Computed values

| Crystal | Symmetry | Case | Theory | Remark | Result |
|---|---|---|---|---|---|
| Si3H8* → SiH3SiH2SiH2* + H* on NiSi2(111), Si-terminated, 1.7 PF3 nm⁻² precoverage | - | surface cell area 1.15 nm² | harmonic transition-state theory on r²SCAN+rVV10//rev-vdW-DF2 | the same calculation in rev-vdW-DF2 missed its lab check on clean surfaces' barriers; an adsorbed state may be short-lived; only an estimate, as no saddle converged | log10 of the backward rate constant in s⁻¹ (300 °C, per site at unit coverages) -0.9 |
| aqueous oxidation of the Si-Si bond of Si(AsH2)(SiH3)(OH)-SiH3 (a cluster model of silicon with arsenic) by H2O2 | - | 1 M etchant, +3 explicit H2O, multi-step oxidation | ωB97M-V/C-PCM//B3LYP-D4 | this method missed its lab check | Gibbs energy of the first intermediate relative to the separated reactants (adduct, 25 °C) 81.5 kJ/mol; Gibbs energy of the second intermediate relative to the separated reactants (adduct, 25 °C) 71.7 kJ/mol; Gibbs energy of the third transition state relative to the separated reactants (Si-O forms, Si-Si breaks, O-O breaks and 3 H transfers, 25 °C) 90.9 kJ/mol |
| alpha-quartz GeO2 | P3121 | Hf on Ge's site, charge +1, spin 1/2, about C1 symmetry, nucleus: O with 1 Ge at 1.85 Å and 1 Hf at 2.11 Å, with the most spin | HSE06 hybrid DFT | - | net p spin on the atom (in its PAW sphere) 0.686 electrons |
| amorphous In-Ga-Zn-O (In:Ga:Zn = 1:1:2) | - | O atom (bonded to 2 Ga and 1 Zn; 3.77 Å from the defect) at interstitial H (charge -1; as a hydroxyl; nearest metals Zn at 2.5 Å, Zn at 2.6 Å, Ga at 2.7 Å, In at 2.9 Å and Zn at 3.0 Å) | HSE06 on r²SCAN geometries | such values missed their lab check; a learned potential made the glass; metals trap two of the electrons, and in HSE06 such forms are almost never as stable as charge +1; includes a lasting rearrangement of the glass | quadrupole coupling C_Q of ¹⁷O 4.76 MHz |
| amorphous In-Ga-Zn-O (In:Ga:Zn = 4:2:3) | - | O vacancy holding one H (charge 0; as H on metal; the missing O was bonded to 2 In and 1 Zn; nearest metals Zn at 1.9 Å, In at 1.9 Å, In at 2.9 Å, In at 2.9 Å and Ga at 3.2 Å) | LAK on r²SCAN geometries | not checked against measurements; a learned potential made the glass; this form is never the stable one in HSE06 | standard deviation of the whole ESR pattern from In, Ga and H hyperfine splittings 292.1 mT; standard deviation of the whole ESR pattern from In, Ga and H hyperfine splittings (without the nucleus that adds most) 11.1 mT; participation ratio of the spin (as a share of a cell of about 170 atoms) 0.048 |
| bare AlSb(110) surface | - | reaction Ga(CH3)3(g) → Ga(CH3)2* + CH3* (dissociative adsorption; Ga(CH3)2 goes to the Sb atom and CH3 to the Al atom) at two bonded surface atoms (bare Al and bare Sb), 1.61 nm² surface cell | ωB97M-V//r²SCAN+rVV10 | not checked against measurements | reaction energy (from the separated reactants to the product) -1.66 eV |
| additional iridium atom in an amorphous Si-rich SiN:H matrix with 13 atomic percent hydrogen | - | charge state q = -1, electron chemical potential at midgap, average over the cells' most stable sites | HSE06 on r²SCAN geometries | not checked against measurements; the glass is a bond-switching model | solution energy (against a free Ir atom) -6.59 eV |
| clean C54 TiSi2(001) surface | - | surface Si atom (bonded to Si and 4 Ti, and to Sn of the adsorbate; level with the adsorbate-free surface's top heavy atom; one of 2 alike) beside reacted SnCl4 (split into Cl2Sn (on Si and Ti) and 2 × Cl (on Ti)), θ = 0.64 nm⁻² | r²SCAN+rVV10 | the thin slab distorts; the surface is metastable, as it has a lower form; other products may be lower | bond length Si-Si 2.55 Å; shortest bond length Si-Ti 2.59 Å; longest bond length Si-Ti 2.91 Å; bond length Si-Sn (to the adsorbate) 2.72 Å |
| reaction IrCp(CO)2* + H* → Ir(CO)2* + CpH* on Ir(100) | - | - | harmonic transition-state theory on r²SCAN+rVV10//rev-vdW-DF2 | the same calculation in rev-vdW-DF2 missed its lab check on barriers; an adsorbate's ring lies on the surface, and has nearly left its metal; the path may rise further; only an estimate, as no saddle converged | log10 of the forward rate constant in s⁻¹ (200 °C, per site at unit coverages) -0.4; log10 of the forward rate constant in s⁻¹ (300 °C, per site at unit coverages) 1.9; log10 of the forward rate constant in s⁻¹ (400 °C, per site at unit coverages) 3.5 |
| Ti-doped antipolar orthorhombic Pbca ZrO2 with 12.5% of the cation sites occupied by Ti | - | 0% biaxial strain relative to the polar phase's (111) plane, lowest-energy orientation for this phase, one Zr28Ti4O64 SQS cell | HSE06 on r²SCAN+rVV10 geometries | not checked against measurements | theoretical band gap (counting any defect levels) 4.55 eV |
| H/Si(111) at a coverage of one H on every top-layer Si atom | - | etch step (*Si)SiI3 + HI(g) → *SiH + SiI4(g) (HI breaking the last Si-Si back bond; once the site has reacted with 2 HI), 1.15 nm² surface cell | HSE06-D3(BJ)//r²SCAN+rVV10 with a ωB97M-V cluster correction | not checked against measurements; may include the relief of strain in an etched pit; other bonds change too; the product probably lies well above its usual form | reaction energy (from the separated reactants to the separated products) -0.26 eV |
| gallium monoarsenide (GaAs) | F-43m | interstitial lithium at the 90° Shockley partial with an arsenic core, Burgers vector 1/6⟨112⟩, line along ⟨110⟩, glide plane (111), core structure: glide set, with the double-period reconstruction, one defect per 16.0 Å of line | dielectric-dependent r²SCAN hybrid on r²SCAN geometries | the same calculation in r2SCAN missed its lab check in Si; the core shifts or is rebuilt, so it depends on the defects' spacing; includes the potential of a charged line, which depends on the cell | binding energy to the dislocation (positive if they attract, Fermi level at mid-gap, charge -3 at the core and +1 in the bulk) 0.51 eV |